First-principles data

HISS gives CuAuAg4 [C2/m, monoclinic] (remark: doubtful: the cell and its end members may not have kept one structure) an energy of mixing from AuAg2 and CuAg2 in the Immm structure of 6.777 meV/atom. LDA (VWN) predicts that CuAu3Ag8 [C2/m, monoclinic] (remark: doubtful: it includes the strain energy of another functional's geometry) has an energy of mixing from AuAg2 and CuAg2 in the Immm structure of 8.311 meV/atom.